| Formula | Case | Theory | Remark | Peak absorption cross section at the oxygen K edge (1st peak out of 3) [Mb] | Absolute height of the 2nd of 3 peaks in the oxygen K-edge absorption spectrum [Mb] | Oxygen K-edge X-ray absorption cross section at peak 3 of 3 [Mb] |
|---|---|---|---|---|---|---|
| amorphous InGaZnO4 | O atom (neighbours Ga at 1.81 Å (which has 4 O), Ga at 1.86 Å (4 O), In at 2.23 Å (6 O); 2.62 Å from the defect) at an O vacancy (charge +2; the missing O was bonded to 1 In, 1 Ga and 2 Zn; nearest metals Zn at 1.9 Å, Ga at 2.1 Å, Zn at 2.5 Å, In at 3.0 Å and Ga at 3.1 Å), 1 eV broadening, energy scale calibrated to ZnO's measured peak | r2SCAN with a full core hole | not checked against measurements; a learned potential made the glass | 1.16 | 0.73 | 0.54 |